## Cl diffusion along the Σ5(210)[001] STGB in fcc Rh
PBEsol results
remark: the same calculation in r2SCAN missed its lab check
energy penalty for substitutional occupancy by Cl relative to its most stable state there: 0.00 eV
relative energy of the substitutional Cl–vacancy pair on Rh sites, referenced to the most stable Cl state there: 0.55 eV
ΔE of the Cl interstitial or interstitialcy vs. the most stable Cl configuration there: 0.61 eV